DFT results

- ZrC [P63/mmc]: PBEsol near-Fermi-level density of states (DOS, window half-width ≈ 0.4 eV) 0.115 states/eV per atom
- ordered HfTa0.5Nb0.5C2 [C2/m]: r2SCAN+D3(BJ)+SOC near-Fermi-level density of states (DOS, window half-width ≈ 0.4 eV) 0.278 states/eV per atom
- Ni2Pd3PtSi3 [Amm2]: PBE near-Fermi-level density of states (DOS, window half-width ≈ 0.4 eV) 0.258 states/eV per atom
- Ag2AlSbSr [I4mm]: PBEsol near-Fermi-level density of states (DOS, window half-width ≈ 0.4 eV) 0.284 states/eV per atom
- PdS2 [Pbca]: PBEsol (remark: doubtful) near-Fermi-level density of states (DOS, window half-width ≈ 0.4 eV) 0.200 states/eV per atom
- Se2V, Sb_V defect in a sheet, +1.6% in-plane biaxial strain, 1 in 12 substituted: r²SCAN (remark: not the ground state) near-Fermi-level density of states (DOS, window half-width ≈ 0.4 eV) 0.369 states/eV per atom, spin polarization ratio near the Fermi energy 40.79 %, net spin magnetic moment per cell 13.69 μ_B, maximum spin magnetic moment on a single atom 1.304 μ_B
- ordered WSe0.5Te1.5 [Pm], V_W[0] defect (site 3 of 4), calculated in a cell of 24 atoms: r2SCAN+D3(BJ) near-Fermi-level density of states (DOS, window half-width ≈ 0.4 eV) 0.384 states/eV per atom
- ordered Hf0.5Ti0.5Si [Pmc2_1], V_Ti[0] defect, calculated in a cell of 32 atoms: PBEsol near-Fermi-level density of states (DOS, window half-width ≈ 0.4 eV) 0.420 states/eV per atom
- Mn2Si2Sm [I4/mmm]: PBEsol (remark: doubtful) near-Fermi-level density of states (DOS, window half-width ≈ 0.4 eV) 1.763 states/eV per atom, spin polarization ratio near the Fermi energy 58.26 %
- Cl8CuMg3 [P2/m]: LDA (remark: doubtful) near-Fermi-level density of states (DOS, window half-width ≈ 0.4 eV) 0.238 states/eV per atom, spin polarization ratio near the Fermi energy -90.58 %
- SeSnTe3W [C2/m]: optB88-vdW near-Fermi-level density of states (DOS, window half-width ≈ 0.4 eV) 0.549 states/eV per atom
- ordered W0.75Mo0.25Ge0.75Si1.25 [Cm], Zn_Ge defect (next to 1 Ge, 4 Si and 5 W), 11.1% Zn doping: PBEsol near-Fermi-level density of states (DOS, window half-width ≈ 0.4 eV) 0.227 states/eV per atom
- ordered Si0.5Ge0.2Sn0.3 [Cm], Sb_Si defect (site 5 of 5), 20% Sb doping: PBEsol near-Fermi-level density of states (DOS, window half-width ≈ 0.4 eV) 0.304 states/eV per atom
- Sn3Ge5 [P-43m]: PBE near-Fermi-level density of states (DOS, window half-width ≈ 0.4 eV) 0.072 states/eV per atom
- WC-type NTa, V_N[0] defect, calculated in a cell of 36 atoms: rev-vdW-DF2 (remark: doubtful) near-Fermi-level density of states (DOS, window half-width ≈ 0.4 eV) 0.165 states/eV per atom
- NbSi8Ta2Ti4V [Cmmm]: PBE near-Fermi-level density of states (DOS, window half-width ≈ 0.4 eV) 0.555 states/eV per atom, Voigt–Reuss–Hill shear modulus 73.34 GPa, VRH Young's modulus 189.2 GPa, frequency of the highest optical mode at Γ in the computed cell 401.6 cm⁻¹, excess enthalpy over a mechanical mixture of Pmm2 Ti2TaVSi4 and Pmm2 Ti2TaNbSi4 2.349 meV atom⁻¹